YScS3 (space group Pnma), (121) surface, another cut
functional: r²SCAN+rVV10
surface energy: 0.97 J/m²